Simulation summary

crystal; space group; system; method; remark; E_surf [J/m²]
Sr3Al2O6; R32; (10-10) surface; r2SCAN meta-GGA; -; 1.18
Cu6 In6 Y1; Immm; (010) surface plane; r2SCAN meta-GGA; -; 1.01
CsCl-type TlI; Pm-3m; (211) surface plane; r²SCAN+rVV10; -; 0.26
Mg11 O36 Pb1 Zn24; Fmm2; (110) surface plane; r2SCAN meta-GGA; may be polar; 2.01
Fe3 N1 Ni2; P4_132; (100) surface plane; r²SCAN+rVV10; -; 2.53
CaMg11Al; C2/m; (010) surface; r2SCAN meta-GGA; -; 0.81
Cu2 Sn1 Th2; P4/mbm; (221) surface plane; r2SCAN meta-GGA; -; 1.26
Pd2 Sr1 Y1; P2_1/m; (100) surface plane; r²SCAN+rVV10; -; 0.82